First-principles data

Within PBE, ordered In0.75Al0.25P0.5As0.5 in R3m, #160 (+1.5% axial strain along [1-100] at fixed cross-section) is found to have a strain energy of 1.907 meV atom⁻¹ and an axial stress under uniaxial loading (tensile positive) of 1.542 GPa.
Within PET-MAD-S 1.6 (machine-learned potential), ordered Si0.5Ge0.25Sn0.25 in P3m1, #156 ((10-10) plane strained biaxially by -1.2%) is found to have a strain energy of 2.846 meV atom⁻¹ and an average in-plane stress (tensile positive) of -1.650 GPa.
WHfN2 in P-6m2, #187 (uniaxial strain ∥ [0001]: +2.4%) was studied in CHGNet 0.3.0 (machine-learned potential), where its strain energy equals 7.445 meV atom⁻¹ and its axial stress under uniaxial loading (tensile positive) equals 8.907 GPa.
Ga3AsSb2 in Imm2, #44 (+2.4% biaxial strain in (001), no Poisson relaxation) was studied in PBEsol, where its strain energy equals 11.22 meV atom⁻¹ and its average in-plane stress (tensile positive) equals 2.784 GPa.
A sheet of Ge2SbScSe5 (-2% biaxial strain in its plane) was studied in PBEsol, where its strain energy equals 6.990 meV atom⁻¹ and its mean in-plane 2D stress (positive = tensile) equals -3.748 N/m.
Within PBE+D3, GePb5C5Sn in Cm, #8 (+3% biaxial strain in (001), no Poisson relaxation) is found to have a strain energy of 19.83 meV atom⁻¹ and an average in-plane stress (tensile positive) of 4.626 GPa.
A sheet of CuCl2 (+1% biaxial strain in its plane) was studied in CHGNet 0.3.0 (machine-learned potential), where its strain energy equals 0.818 meV atom⁻¹ and its mean in-plane 2D stress (positive = tensile) equals 0.286 N/m.
Within LDA, Zr3Si5C8 in P-4, #81 ((100) plane strained biaxially by +0.5%) is found to have a strain energy of 0.366 meV atom⁻¹ and an average in-plane stress (tensile positive) of 1.139 GPa.
Na2CO3 in C2/m (-0.75% biaxial strain in the (001) plane) was studied in PBEsol+D3(BJ), where its strain energy equals 0.490 meV atom⁻¹ and its average in-plane stress (tensile positive) equals -0.955 GPa.
InTlK2 in F-43m, #216 (-2.4% axial strain along [110] at fixed cross-section) was studied in PET-MAD-S 1.6 (machine-learned potential), where its strain energy equals 1.830 meV atom⁻¹ and its axial stress under uniaxial loading (tensile positive) equals -0.795 GPa.
Within PBE, InAgSeTe in I2_12_12_1, #24 ((001) plane strained biaxially by -2.4%) is found to have a strain energy of 4.377 meV atom⁻¹ and an average in-plane stress (tensile positive) of -0.937 GPa.
Within LDA, 2H-Si0.5Ge0.5 ((0001) plane strained biaxially by +1%) is found to have a strain energy of 2.635 meV atom⁻¹ and an average in-plane stress (tensile positive) of 2.020 GPa.